{"compound": "a-In-Zn-O (cation ratio In:Zn = 1:1)", "system": "Zn atom (neighbours O at 1.82, 1.90 and 1.93 Å; nearest metal In at 3.02 Å; 2.03 Å from the defect) at an O vacancy (charge +2; the missing O was bonded to 1 In and 2 Zn; nearest metals Zn at 2.0 Å, In at 2.1 Å, Zn at 2.4 Å, Zn at 3.4 Å and Zn at 3.4 Å)", "method": "LAK ΔSCF on r2SCAN geometries", "remark": "not checked against measurements; a learned potential made the glass; includes a lasting rearrangement of the glass; without the cell's charged background, about 0.2 eV higher per unit of positive charge", "core-level Zn 2p binding-energy shift (relative to its element's mean in the defect-free film) [eV]": 0.88}
{"compound": "a-Ga-Zn-O (cation ratio Ga:Zn = 1:1)", "system": "O atom (bonded to 2 Ga and 1 Zn; 2.82 Å from the defect) at an O vacancy holding one H (charge -1; as H on metal; the missing O was bonded to 2 Ga and 1 Zn; nearest metals Ga at 1.2 Å, Ga at 1.7 Å, Zn at 2.7 Å, Ga at 3.5 Å and Zn at 3.6 Å)", "method": "HSE06 on r2SCAN geometries", "remark": "such values missed their lab check; a learned potential made the glass; metals trap two of the electrons", "quadrupole coupling C_Q of ¹⁷O [MHz]": 5.43}
{"compound": "α-cristobalite SiO2(101) with 4.9 single silanols per nm²", "system": "C atom (bonded to 2 H and 2 C; one of 3 alike) of intact adsorbed Y(EtCp)3, coverage 0.61 per nm²", "method": "r2SCAN ΔSCF on r2SCAN+rVV10 geometries", "remark": "not checked against measurements", "core-level C 1s binding-energy shift (relative to C bonded to 2 H and 2 C in gaseous Y(EtCp)3) [eV]": -0.46, "initial-state part of the C 1s shift (relative to C bonded to 2 H and 2 C in gaseous Y(EtCp)3) [eV]": 0.05, "final-state (screening) part of the C 1s shift (relative to C bonded to 2 H and 2 C in gaseous Y(EtCp)3) [eV]": -0.51}
{"compound": "monoclinic HfO2", "space_group": "P21/c", "system": "N on O's site next to a vacancy of O, on the O site with 4 Hf neighbours at a mean 2.20 Å and the O site with 4 Hf neighbours at a mean 2.20 Å, net spin 0 μB at charge -1 and 1 μB at charge -2, in a metastable form at charge -2", "method": "HSE06", "remark": "the pair isn't bound at some charges; the host also self-traps holes; such values missed their lab check", "emission width at 0 K (hole capture at charge -2) [eV]": 0.47}
{"compound": "wurtzite Al0.67Sc0.33N with 2.08% Zn and 2.08% Ti on the cation sublattice", "system": "stress-free, one quasi-random Al30Sc16TiZnN48 cell, uniform polarization reversal through the layered hexagonal structure", "method": "HSE06 on r2SCAN+rVV10 geometries", "calculated band gap (at the transition state) [eV]": 2.84}
{"compound": "one Ti atom on free-standing graphene with a four-atom hole (one C and its three neighbours) whose 6 rim atoms each carry one H", "system": "at its deepest site", "method": "r2SCAN+rVV10", "shortest Ti-H distance [Å]": 2.16}
{"compound": "zinc-blende InP", "space_group": "F-43m", "system": "W on In's site, net spin 2 μB at charge +1 and 1 μB at charge 0", "method": "DD-r2SCAN", "remark": "such values missed their lab check", "vertical emission energy if radiative (electron capture at charge +1) [eV]": 0.13, "vertical photoionization energy (electron release from charge 0) [eV]": 0.32, "vertical emission energy if radiative (hole capture at charge 0) [eV]": 1.16, "vertical photoionization energy (hole release from charge +1) [eV]": 1.35}
{"compound": "RuSi", "space_group": "Pm-3m", "system": "dissolved Ir, rich limits set by the pure elements or spontaneous vacancies, ignoring other compounds", "method": "PBEsol on r2SCAN geometries", "remark": "the same calculation in r2SCAN missed its lab check; this route is in doubt", "equilibrium activation energy of diffusion by Ru vacancies, from its most stable site (Ru-rich) [eV]": 5.39, "equilibrium activation energy of diffusion by Si vacancies, from its most stable site (Ru-rich) [eV]": 3.93, "equilibrium activation energy of diffusion by Ru vacancies, from its most stable site (Si-rich) [eV]": 4.47, "equilibrium activation energy of diffusion by Si vacancies, from its most stable site (Si-rich) [eV]": 6.69}
{"compound": "amorphous In-Ga-Zn-O (In:Ga:Zn = 2:1:3)", "system": "Zn atom (with a share of the trapped electrons; neighbours O at 1.95 and 2.01 Å; nearest metal Zn at 2.43 Å; 1.57 Å from the defect) at an O vacancy (charge 0; the missing O was bonded to 1 In, 1 Ga and 2 Zn; nearest metals Zn at 1.6 Å, Zn at 1.6 Å, In at 2.0 Å, Ga at 2.3 Å and Zn at 3.3 Å)", "method": "HSE06 on r2SCAN geometries", "remark": "such values missed their lab check; a learned potential made the glass", "quadrupole coupling C_Q of ⁶⁷Zn [MHz]": 38.0, "field-gradient asymmetry η": 0.48}
{"compound": "Be", "space_group": "P63/mmc", "system": "in tension along [10-10], other stresses relaxed", "method": "r2SCAN", "remark": "not checked against measurements", "engineering tensile strain at the peak stress [%]": 20}
{"compound": "zinc-blende GaSb", "system": "B at an interstitial site (B_i), in the lowest form on its migration path", "method": "r2SCAN", "remark": "a rival form or path lies close; not checked against measurements", "lowest principal value of the elastic dipole (positive if it expands the crystal) (charge +1, Fermi level at the valence band top) [eV]": -0.8, "middle principal value of the elastic dipole (positive if it expands the crystal) (charge +1, Fermi level at the valence band top) [eV]": -0.8, "highest principal value of the elastic dipole (positive if it expands the crystal) (charge +1, Fermi level at the valence band top) [eV]": 15.7}
{"compound": "PtS2-supported PtSSe layer (Se-Pt-S bottom to top) in AbC BcA registry", "system": "sites lettered from the bottom, anions in capitals, strained to a common lattice", "method": "r2SCAN+rVV10", "remark": "not checked against measurements", "valence band maximum relative to the vacuum above (at 0.23 of the way from Γ to K) [eV]": -6.577, "share of the valence band maximum on layer 1 from the bottom [%]": 16, "share of the valence band maximum on layer 2 from the bottom [%]": 84, "conduction band minimum relative to the vacuum above (at 0.50 of the way from Γ to M) [eV]": -5.314, "share of the conduction band minimum on layer 1 from the bottom [%]": 82, "share of the conduction band minimum on layer 2 from the bottom [%]": 18}